Simulation summary

With r2SCAN+rVV10, we obtain for the etch step (*Si)2(*SiH)CF + HF(g) → (*Si)2CHF + *SiHF (HF breaking the C-Si dimer bond; C in place of the reacting Si atom) on Si(100)-(2×1), with one H on each dimer atom (1.18 nm² cell) (remark: its k-points omit Γ, so the gap may be too wide) a pre-reaction highest occupied energy level of the slab with respect to vacuum of -5.44 eV and a pre-reaction lowest unoccupied energy level of the slab with respect to vacuum of -3.82 eV.
With r2SCAN+rVV10, we obtain for the etch step (*O)3Si(OH) + HF(g) → (*O)3SiF + H2O(g) (HF replacing OH) on amorphous SiO2 with a free OH density of 1.4 nm⁻² (scission of the 1.62 Å bond at the Si with starting Si-O bonds of 1.62, 1.63, 1.65 and 1.66 Å, in-plane cell area 1.45 nm²) (remark: one patch of a glass that a learned potential made; one site of one small amorphous model; the surface is metastable, as it has a lower form) a pre-reaction highest occupied energy level of the slab with respect to vacuum of -8.00 eV, a pre-reaction lowest unoccupied energy level of the slab with respect to vacuum of -2.21 eV and a μ⊥(TS) − μ⊥(initial surface) per cell, positive toward the vacuum of -0.03 e Å.